First-principles data

formula, space group, case, theory, remark, result
H adatom on a freestanding SnO monolayer, -, -, DFT-HSE06, not checked against measurements, binding energy of the free neutral atom to the sheet (positive if bound) 1.05 eV
hydroxylated α-Al2O3(0001) with 15.3 bridging OH/nm², -, "reaction O-H* + SiMe3Cl → O-SiMe3* + HCl (first ligand exchange), 1.37 nm² cell", ωB97M-V//r2SCAN+rVV10, r2SCAN+rVV10 missed its lab check on barriers; a lower path may exist, "activation barrier relative to the adsorbed state 1.77 eV; TS energy vs. separated reactants 1.22 eV; energetic span δE, max(E_j − E_i) with state j after state i, desorption included 1.77 eV"
In in place of one Si atom 5.1 Å below the Si-terminated PtSi(011) surface, -, axes b < a < c, rev-vdW-DF2, -, height of In relative to the top atomic plane of the clean surface -5.09 angstrom; off-site relaxation distance of indium 0.08 angstrom; r(In–nearest Pt) 2.62 angstrom; r(In–nearest Si) 2.97 angstrom; Bader effective charge of In 0.76 e; largest atomic displacement in the host lattice 0.23 angstrom
pristine wurtzite ZnO(10-10), -, "surface O atom (bonded to 3 Zn, and to Hf of the adsorbate; 1.0 Å below the adsorbate-free surface's top heavy atom; one of 2 alike) beside the adsorbed product of the step HfCl3* → HfCl2* + Cl* (earlier: HfCl4 dissociates at its bond to Cl), coverage 0.75 per nm²", HSE06 ΔSCF on r2SCAN+rVV10 geometries, "its lab check passed, but had no case like this; the product may have lower forms", O 1s XPS binding energy referred to the vacuum level of the surface before adsorption and calibrated to a single measured peak 535.71 eV; O 1s CLS relative to the substrate component 0.34 eV
4H-SiC, P63mc, "copper replacing silicon, 4H polytype, charge +1, spin 1, on the hexagonal site of Si, about C1 symmetry, nucleus: Si with 4 C at 1.88 to 1.89 Å, 1.88 Å from the atom with the most spin", r2SCAN on HSE06 geometries, the isotropic part lacks core polarization, A_iso(²⁹Si) 9.34 MHz; axial spin-dipolar term b of the ²⁹Si A-tensor (A∥ = a_iso + 2b) -0.30 MHz
"amorphous Si2N2O surface model with NH2, OH and NH groups at respective areal densities of 1.7, 3.4 and 3.4 nm⁻²", -, "reaction N-H* + Ru(EtCp)2 → N-Ru(EtCp)* + EtCpH (Ru(EtCp)2 = bis(ethylcyclopentadienyl)ruthenium), 1.18 nm² cell", optB88-vdW//r2SCAN+rVV10, not checked against measurements; its edge-sharing tetrahedra may be unusually reactive; one patch of a glass that a learned potential made; the slab has a lower form, "adsorbed-product state energy with respect to the isolated reactants 0.30 eV; reaction energy including product desorption, relative to the separated reactants 2.23 eV; ΔE_rxn (separated reactants → separated products, surface annealed) 1.84 eV; gaseous product desorption energy 1.94 eV"
the gas-phase dissociative ionization e⁻ + CoCl3 → CoCl2⁺ + Cl + 2 e⁻, -, -, ωB97M-V//ωB97X-D3(BJ), not checked against measurements, "E_th (thermochemical, 0 K) 12.43 eV"
SiHI2(ads) → SiHI(ads) + I(ads) on Ni-terminated δ-Ni2Si(100) (axes b < a < c), -, -, rev-vdW-DF2, not checked against measurements, "surface reaction energy ΔE, each adsorbate in its own cell -0.53 eV"
gaseous AlH(OH), -, name: hydrido(hydroxo)aluminium, ωB97X-D3(BJ), -, zero-point vibrational energy 0.512 eV
gaseous Mo(NtBu)Cl, -, name: (tert-butylimido)chloromolybdenum, ωB97M-V//ωB97X-D3(BJ), -, "E(cation, optimized) − E(cation, neutral geometry) -0.47 eV; anion energy change on optimisation from the neutral molecule's geometry -0.08 eV"
the gas-phase reaction SiBr2 → SiBr + Br, -, -, a collision-limit estimate on ωB97M-V//PBE0-D3(BJ) with Lindemann falloff, not checked against measurements, "log₁₀ k_ub (s⁻¹), upper bound at T = 300 °C and p(N2) = 100 Pa -22.6"
the gas-phase dissociative electron attachment e⁻ + PHEt → PH⁻ + C2H5, -, -, PBE0-D3(BJ)//ωB97X-D3(BJ), not checked against measurements, "E_th (thermochemical, 0 K) 1.77 eV"
bixbyite In2O3, -, "iron replacing indium, charge 0, spin 5/2, on the In site with 6 O at a mean 2.19 Å, about C2 symmetry, nucleus: In with 6 O at 2.17 to 2.21 Å, 3.8 Å from the atom with the most spin, mean of 2 alike", DFT-HSE06, -, indium-115 quadrupole coupling constant eQV_zz/h 149 MHz; EFG asymmetry parameter η 0.28; ∫(ρ↑ − ρ↓) dV over the atom's Voronoi cell 0.002 electrons; s-orbital spin population in the atom's PAW sphere 0.001 electrons; l = 1 component of the spin population in the atom's PAW sphere 0.001 electrons; d contribution to the site's PAW-sphere spin magnetisation 0.001 electrons
"monoclinic (P21/c) Hf0.5Zr0.5O2 with Al on 12.5% of the cation sites, Ge on 6.25% of the cation sites and compensating vacancies on 3.12% of the O sites", -, "stress-free, one quasi-random Hf13Zr13Al4Ge2O62 cell", r2SCAN+rVV10, not checked against measurements, computed VBM–CBM gap (counting any defect levels) 3.9 eV
Ta adatom on free-standing 1L 1H-WS2 with one top-face S atom exchanged for O, -, -, r2SCAN+rVV10, this method missed its lab check; a lower state that displaces an atom of the sheet isn't counted, "binding energy at the most stable site, relative to the free atom (positive = bound) 3.55 eV; E_f at the lowest-energy site (μ_Ta = bulk Ta) 4.75 eV; energy of the lowest-energy site referenced to the adatom on the pristine sheet -1.20 eV"
Ga_i in amorphous AlN, -, "charge 0, mean over cells' lowest sites", DFT-r2SCAN, this method missed its lab check; a learned potential made the glass; charge or spin leaves the guest in some cells, nearest-neighbor distance of Ga 1.95 angstrom